A Cr-for-C substitution (Cr_C) in β-SiC (in the growth that favours it most, with chemical potentials relative to the elements of -0.15 eV for Cr and -0.27 eV for C) was studied in r²SCAN with HSE06 band edges (remark: an unsure finite-size correction; not checked against measurements), where its formation energy (charge +3, Fermi level at VBM) equals 3.43 eV.
Within r²SCAN with HSE06 band edges, Cr in an interstitial position (Crᵢ) in monoclinic HfO₂ [P2₁/c, monoclinic] (in the growth that favours it most, with chemical potentials relative to the elements of 0 eV for Cr) (remark: a lower state may be missing; the defect may not keep this charge in a larger cell; an unsure finite-size correction; not checked against measurements) is found to have a formation energy (charge +6, Fermi level at VBM) of -6.92 eV.
Within r²SCAN with HSE06 band edges, Si on Al's site in InAl7N8 [Cm] (an ordered alloy, on the 4b site with 4 N neighbours at a mean 1.89 Å, with chemical potentials relative to the elements of -2.71 eV for Si and -3.06 eV for Al) (remark: not checked against measurements) is found to have a formation energy (charge +1, Fermi level at VBM) of -2.33 eV and a defect formation energy with EF halfway between the VBM and CBM of -0.07 eV.
Within hybrid DFT (HSE06), Ta in an interstitial position (Taᵢ) in ordered Hf₀.₅Zr₀.₅O₂ [Cmmm, orthorhombic] (with the pure elements as reservoirs) (remark: a lower state may be missing; a hybrid suits this metal reservoir poorly; not checked against measurements) is found to have a formation energy (charge +4, Fermi level at VBM) of -10.82 eV, a formation energy (charge +3, Fermi level at VBM) of -7.50 eV, a formation energy (charge +1, Fermi level at VBM) of 0.71 eV, a formation energy (charge 0, Fermi level at VBM) of 5.08 eV, a formation energy (charge -1, Fermi level at VBM) of 9.76 eV and a formation energy (charge -2, Fermi level at VBM) of 14.75 eV.
N in an interstitial position (Nᵢ) in rutile TiO₂ [P4₂/mnm, tetragonal] (in the growth that favours it most, with chemical potentials relative to the elements of -1.03 eV for N) was studied in r²SCAN with HSE06 band edges (remark: a lower state may be missing; not checked against measurements), where its formation energy (charge +3, Fermi level at VBM) equals -0.24 eV, its formation energy (charge +2, Fermi level at VBM) equals 1.81 eV, its formation energy (charge +1, Fermi level at VBM) equals 3.88 eV, its formation energy (charge 0, Fermi level at VBM) equals 5.41 eV, its formation energy (charge -1, Fermi level at VBM) equals 7.05 eV and its formation energy (charge -2, Fermi level at VBM) equals 10.56 eV.
A P-for-O substitution (P_O) in monoclinic ZrO₂ (on the 4e site with 3 Zr + 1 O neighbours at a mean 2.21 Å, in the growth that favours it most, with chemical potentials relative to the elements of -0.14 eV for P and -4.13 eV for O) was studied in r²SCAN with HSE06 band edges (remark: an unsure finite-size correction; not checked against measurements), where its formation energy (charge +5, Fermi level at VBM) equals -10.41 eV and its formation energy (charge +4, Fermi level at VBM) equals -7.28 eV.
Within r²SCAN with HSE06 band edges, a Pt-for-Ge substitution (Pt_Ge) in zinc-blende Ge₀.₅Si₀.₅ (in the growth that favours it most, with chemical potentials relative to the elements of -1.38 eV for Pt and 0 eV for Ge) (remark: not checked against measurements) is found to have a formation energy (charge +1, Fermi level at VBM) of 1.30 eV, a formation energy (charge 0, Fermi level at VBM) of 1.51 eV, a formation energy (charge -1, Fermi level at VBM) of 2.20 eV, a formation energy (charge -2, Fermi level at VBM) of 3.28 eV and a defect formation energy with EF halfway between the VBM and CBM of 1.51 eV.
Within r²SCAN+rVV10 with HSE06 band edges, O in an interstitial position (Oᵢ) in zinc-blende InP [F4̄3m, cubic] (in the growth that favours it most, with chemical potentials relative to the elements of -3.27 eV for O) (remark: a lower state may be missing; not checked against measurements) is found to have a formation energy (charge 0, Fermi level at VBM) of 1.99 eV, a formation energy (charge -2, Fermi level at VBM) of 5.32 eV and a defect formation energy with EF halfway between the VBM and CBM of 1.99 eV.
W in an interstitial position (Wᵢ) in ferroelectric LiNbO₃ (in the growth that favours it most, with chemical potentials relative to the elements of 0 eV for W) was studied in r²SCAN with HSE06 band edges (remark: a lower state may be missing; not checked against measurements), where its formation energy (charge +4, Fermi level at VBM) equals -12.15 eV, its formation energy (charge +3, Fermi level at VBM) equals -8.54 eV, its formation energy (charge +1, Fermi level at VBM) equals -0.85 eV and its formation energy (charge 0, Fermi level at VBM) equals 3.13 eV.
A Mo-for-Zn substitution (Mo_Zn) in wurtzite ZnO [P6₃mc, hexagonal] (in the growth that favours it most, with chemical potentials relative to the elements of -0.07 eV for Mo and -0.08 eV for Zn) was studied in r²SCAN with HSE06 band edges (remark: an unsure finite-size correction; not checked against measurements), where its formation energy (charge +4, Fermi level at VBM) equals -4.61 eV, its formation energy (charge +3, Fermi level at VBM) equals -4.13 eV and its defect formation energy with EF halfway between the VBM and CBM equals -0.31 eV.
Cu in an interstitial position (Cuᵢ) in B-Nb₂O₅ [C2/c, monoclinic] (in the growth that favours it most, with chemical potentials relative to the elements of 0 eV for Cu) was studied in r²SCAN with HSE06 band edges (remark: a lower state may be missing; an unsure finite-size correction; not checked against measurements), where its formation energy (charge +5, Fermi level at VBM) equals -6.96 eV.
Within r²SCAN with HSE06 band edges, K in an interstitial position (Kᵢ) in ZB GaAs (in the growth that favours it most, with chemical potentials relative to the elements of -0.81 eV for K) (remark: a lower state may be missing; not checked against measurements) is found to have a formation energy (charge +1, Fermi level at VBM) of 2.58 eV and a defect formation energy with EF halfway between the VBM and CBM of 3.26 eV.
A Nb-for-In substitution (Nb_In) in ZnInGaO₄ [R3m, rhombohedral] (in the growth that favours it most, with chemical potentials relative to the elements of -2.75 eV for Nb and -0.02 eV for In) was studied in r²SCAN with HSE06 band edges (remark: not checked against measurements), where its formation energy (charge +2, Fermi level at VBM) equals -4.46 eV and its defect formation energy with EF halfway between the VBM and CBM equals -1.43 eV.
Within r²SCAN with HSE06 band edges + a hydrogenic model with r²SCAN's band mass, a Be-for-Ga substitution (Be_Ga) in CuAu-ordered Ga₀.₅Al₀.₅As (an ordered alloy, in the growth that favours it most, with chemical potentials relative to the elements of -0.1 eV for Be and -0.6 eV for Ga) (remark: not checked against measurements) is found to have a formation energy (charge 0, Fermi level at VBM) of 0.78 eV.
A Pb-for-Al substitution (Pb_Al) in alpha-Al₂O₃ [R3̄c, rhombohedral] (in the growth that favours it most, with chemical potentials relative to the elements of -1.39 eV for Pb and -6.62 eV for Al) was studied in r²SCAN with HSE06 band edges (remark: not checked against measurements), where its formation energy (charge +1, Fermi level at VBM) equals 0.08 eV, its formation energy (charge 0, Fermi level at VBM) equals 4.18 eV, its formation energy (charge -1, Fermi level at VBM) equals 8.61 eV and its defect formation energy with EF halfway between the VBM and CBM equals 4.13 eV.
Within r²SCAN+rVV10 with HSE06 band edges, Cr in an interstitial position (Crᵢ) in ordered In₀.₇₅Al₀.₂₅As [P4̄3m, cubic] (an ordered alloy, in the growth that favours it most, with chemical potentials relative to the elements of -0.08 eV for Cr) (remark: a lower state may be missing; not checked against measurements) is found to have a formation energy (charge +2, Fermi level at VBM) of 0.58 eV, a formation energy (charge +1, Fermi level at VBM) of 0.70 eV and a defect formation energy with EF halfway between the VBM and CBM of 1.22 eV.